Simulation summary

Calculations on MgZn3S2Se2 (space group #38) with OFR2 yield a V/N of 21.5 A^3/atom.

Calculations on PS2 (space group #12) with LDA yield a V/N of 17.5 A^3/atom.

Calculations on HfIr2In (space group #123) with PBEsol yield a direction-averaged ρλ of 15.38 10⁻¹⁶ Ω m², a basal-plane ρλ of 44.48 10⁻¹⁶ Ω m², a ρ × λ parallel to the c axis of 6.664 10⁻¹⁶ Ω m², a νH of 0.321, a polycrystalline longitudinal sound velocity of 4.487 km/s and an isotropic aggregate VS of 2.304 km/s.

Calculations on La4NiPt3Si4 (space group #5) (under 0.5 GPa) with HSE06 yield a theoretical bandgap energy of 0.00 eV.

With r2SCAN+SOC, we obtain for Zr3CuAl3Si2 (space group P-62m) (remark: doubtful: the average over energy may be far from the value at the Fermi level itself, and can even change the other way) a N(E) within ~0.2 eV of EF of 0.314 states/eV per atom.

Calculations on B5N3PAs (space group #44) (+4.5% (100) biaxial strain, out-of-plane dimension fixed) with r2SCAN yield a total energy per atom referenced to zero strain of 61.58 meV/atom and a mean in-plane stress σ∥ (positive = tensile) of 24.13 GPa.

Calculations on Ti3Mo3Ge2Si (space group #189) ([0001] axis strained uniaxially by +1%) with mBEEF yield a N(E) within ~0.2 eV of EF of 0.796 states/eV per atom, a total energy per atom referenced to zero strain of 0.798 meV/atom and a stress along the uniaxial loading direction (positive for tension) of 1.977 GPa.

With r2SCAN, we obtain for MoCuAl2 (space group P4/mmm) a theoretical bandgap energy of 0.00 eV.